First-principles data

Q: What does HSE06-D3(BJ)//r²SCAN+rVV10 give for the reaction O-H* + HfCl4 → O-HfCl3* + HCl at a full inhibitor layer of butanoic acid (bound by nPrCOOH + OH* → C4H7O2* + H2O; 3.4 per nm²), less one molecule per cell, on a-SiO₂ slab with 4.1 surface OH per nm² (surface cell area 1.45 nm²) (remark: not checked against measurements; an unconfirmed saddle; one patch of a glass that a learned potential made; the slab has a lower form)?
A: The transition-state energy (relative to the separated reactants) is -1.16 eV, the activation barrier (from the adsorbed state) is 0.58 eV and the shift of the transition-state energy by the inhibitor (inhibited less uninhibited surface, each at its best site) is -0.43 eV.